clean Si₀.₅Ge₀.₅(100)-p(2×2) surface with buckled dimers, recoil ejection of Ge from the surface, kick along the outward normal to the Ge atom, which has 1 Ge-Ge and 2 Ge-Si bonds to the surface and lies 0.01 Å below the highest atom, 1.22 nm² cell at 0 K / r²SCAN / length of its Ge-Ge bond to the surface (before the kick) 2.52 Å / mean length of its Ge-Si bonds to the surface (before the kick) 2.48 Å